## Mo5Si3 (pentamolybdenum trisilicide) (I4/mcm, No. 140), 0.2 at.% Si-rich
RPBE + dilute-defect thermodynamics results
remark: the same calculation in r2SCAN missed its lab check on diffusion in compounds; a lower path may exist
effective activation energy at 300 °C of diffusion by the Mo vacancy, formation plus migration (in the basal plane): 4.69 eV
effective activation energy at 300 °C of diffusion by the Si vacancy, formation plus migration (in the basal plane): 7.66 eV
effective activation energy at 300 °C of diffusion by the Mo antisite-vacancy pair, formation plus migration (in the basal plane): 8.72 eV
effective activation energy at 300 °C of diffusion by the Si antisite-vacancy pair, formation plus migration (in the basal plane): 4.42 eV
effective activation energy at 300 °C of diffusion by the divacancy, formation plus migration (in the basal plane): 5.52 eV

## Al8Mo3 (C2/m, No. 12), 0.2 at% Al above stoichiometry, axes chosen so that β = 101°
PBEsol + dilute-defect thermodynamics results
remark: the same calculation in r2SCAN missed its lab check on diffusion in compounds; a lower path may exist
effective activation energy at 300 °C of diffusion by the Mo vacancy, formation plus migration (along a): 4.54 eV
effective activation energy at 300 °C of diffusion by the Al antisite-vacancy pair, formation plus migration (along a): 5.37 eV
effective activation energy at 300 °C of diffusion by the Mo antisite-vacancy pair, formation plus migration (along a): 7.35 eV
effective activation energy at 300 °C of diffusion by the divacancy, formation plus migration (along a): 5.91 eV
effective activation energy at 300 °C of diffusion by the Mo interstitial, formation plus migration (along a): 7.49 eV